Simulation summary

HSE06 (relaxed in HSE06) run on an interstitial O2 molecule in amorphous In2O3, at a site beside a void where it rests at charge 0 as a triplet O2 molecule, with O bonded to In at 2.50 Å, and O bonded to no metal, Fermi level at the conduction band minimum, against O2 gas (remark: a learned potential made the glass; not checked against measurements, and a related check on crystals missed; without dispersion; one site in one model) finished: energy of formation for charge state 0 = 1.30 eV, energy of formation for charge state -1 = 0.21 eV
rev-vdW-DF2 run on BOC(CH₃)(CHC(CH₃)(O)) on Ru(10-15) (remark: this method missed its lab check) finished: energy of formation from BH₃(g), H₂O(g), CH₄(g) and H₂(g) = 0.98 eV
rev-vdW-DF2 run on CH₃O on Ir(111) (remark: this method missed its lab check) finished: energy of formation from CH₄(g), H₂O(g) and H₂(g) = 1.13 eV
rev-vdW-DF2 run on cyclo-C(CHCH)CCHCHCH adsorbed on Rh(211) (remark: this method missed its lab check) finished: formation energy referenced to gas-phase CH₄ and H₂ = 6.07 eV
optB88-vdW//rev-vdW-DF2 run on Hf(HN(CH3)2)(N(CH3)2)2(NH) adsorbed on Hf/N-terminated HfN(100) (remark: the same calculation in rev-vdW-DF2 missed its lab check; the program warned about an electronic state) finished: formation energy relative to Hf(s), CH₄(g), NH₃(g) and H₂(g) = -0.34 eV
RPBE//rev-vdW-DF2 run on N/Ti-terminated TiN(100) with adsorbed TiH(NH)F (remark: the same calculation in rev-vdW-DF2 missed its lab check) finished: formation energy relative to Ti(s), HF(g), NH₃(g) and H₂(g) = -2.26 eV
RPBE//rev-vdW-DF2 run on Ni/Si-terminated NiSi(111) with adsorbed CH₂CCHC (remark: the same calculation in rev-vdW-DF2 missed its lab check) finished: formation energy referenced to gas-phase CH₄ and H₂ = 5.92 eV
optB88-vdW//rev-vdW-DF2 run on CH3C(CH2)CH2 adsorbed on Mo(321) (remark: the same calculation in rev-vdW-DF2 missed its lab check) finished: formation energy referenced to gas-phase CH₄ and H₂ = 1.49 eV